Calculated properties

Calculations on a surface O atom (bonded to 3 Zr; 1.7 Å below the surface's top heavy atom; one of 6 alike) of hydroxylated m-ZrO<sub>2</sub>(-111) with 2.3 terminal OH, 2.3 bridging OH and 2.3 H<sub>2</sub>O per nm² with r2SCAN+rVV10 yield a smallest bond length d(O–Zr) of 2.17 angstrom and a longest O–Zr bond of 2.19 angstrom.